When Cs2LaNdSe4 (P2/m) is calculated with the free ion's multiplets, the free f ion's effective moment at 300 K is 3.7 μB.
We ran the free ion's multiplets on La3SmNi4 (P3m1) and found that its free f ion's effective moment at 300 K is 1.6 μB.
We ran the free ion's multiplets on Cs2PrTe2I (P-3m1) and found that its free f ion's effective moment at 300 K is 3.6 μB.
When PrBr2Cl (P21/m) is calculated with the free ion's multiplets, the free f ion's effective moment at 300 K is 3.6 μB.
We ran the free ion's multiplets on DyAlO3 (Pnma) and found that its free f ion's effective moment at 300 K is 10.6 μB.